DFT results

monoclinic HfO$_2$, complex formed by a titanium dopant on a hafnium site and a nitrogen interstitial, lowest formation energy configuration for each q; DFT-HSE06 (remark: not checked against measurements); relaxation volume in charge state +1 with the Fermi level at the valence band maximum -3.1 Å^3; relaxation volume in charge state +1 with the Fermi level at the conduction band minimum -3.1 Å^3; dΔE_f/dε for (001) in-plane biaxial strain (positive in tension), q = +1, ε$_F$ = 0 at the VBM 19 meV/%; strain derivative of the defect formation energy under uniaxial tension along [100], charge state +1, Fermi level at the VBM 51 meV/%
the gas-phase dissociative ionization e⁻ + SbOBr → SbO⁺ + Br + 2 e⁻; CCSD(T)//ωB97X-D3(BJ) (remark: not checked against measurements); thermochemical threshold at 0 K 10.79 eV
(101) face of alpha-cristobalite SiO$_2$ carrying 4.9 hydroxyls per square nanometre as single silanols, N atom (in C7H10HfN; bonded to 2 C and Hf; accepting an H bond from O) of the adsorbed product of the step O-Hf(C5H5)(NMe2)2* → O-Hf(C5H5)(NMeCH2)* + HNMe2 (earlier: HfCp(NMe2)3 binds at O-H and loses NMe2 as HNMe2), 0.61 nm⁻² coverage; PBEsol ΔSCF on r2SCAN+rVV10 geometries (remark: not checked against measurements; the product may have lower forms); N 1s core-level shift relative to N bonded to 2 C and one Hf in gas-phase CpHf(NMe2)3 -0.23 eV
Nb (space group Im-3m), migration of the fluorine interstitial, path: the lowest for long-range travel; RPBE (remark: an unconfirmed saddle); migration energy 0.45 eV